Simulation summary

polar orthorhombic (Pca21) Hf0.5Zr0.5O2 with Lu on 6.25% of the cation sites and compensating vacancies on 1.56% of the O sites, film orientation (001), biaxial strain +2%, alloy model: one Hf15Zr15Lu2O63 SQS, domain state: single, tensor axes: 1 = long axis, 3 = P direction from the fluorite reference by PBEsol (remark: not checked against measurements) => piezoelectric coefficient e33 -1.85 C/m2, piezoelectric coefficient e31 -2.48 C/m2, piezoelectric coefficient e32 -1.73 C/m2, piezoelectric coefficient e15 -0.49 C/m2, piezoelectric coefficient e24 0.51 C/m2
tetragonal perovskite BaTiO3, As interstitial defect by r2SCAN with HSE06 band edges (remark: the perfect host is probably unstable at 0 K; a lower state may be missing) => q_max (stable charge states) 5 e, lowest stable net charge -1 e
cubic In2O3, Ni-on-In substitution, In(S6) site, q = +1, without phonon-carrier scattering by PBEsol (partly with r2SCAN force constants) + T-matrix and Boltzmann transport (remark: the same calculation in r2SCAN missed its lab check on dopants that give free carriers; the defect's scattering is probably a little low; the change in the bonds probably reaches beyond the atoms calculated) => defect concentration for a 10% reduction in lattice thermal conductivity at room temperature 1.4e+20 cm^-3
α-Al2O3 (space group R-3c, rhombohedral), Se-on-O substitution, total magnetic moment 1 μB for q = +1 and 0 μB for q = 0 by HISS (remark: one charge is never the lowest (negative U); such values missed their lab check) => 0 K emission peak width (FWHM) for capture of a CBM electron by the +1 charge state 0.75 eV, emission FWHM at 0 K for hole capture in charge state 0 0.71 eV